| crystal | space group | case | theory | volume [Å³/atom] |
|---|---|---|---|---|
| monoclinic gold monosulfide | C2/m, #12 | - | r²SCAN+D3(BJ) | 21.6 |
| rhombohedral Au2NiSr | R3m, #160 | - | DFT-HSE06 | 22.6 |
| orthorhombic iridium diboride | Pmmn, #59 | - | PET-MAD-S 1.6 (machine-learned potential) | 9.5 |
| rhombohedral ZnRh2Ba2 | R-3m, #166 | biaxially strained by -2.4% in the (0001) plane | HISS | 32.1 |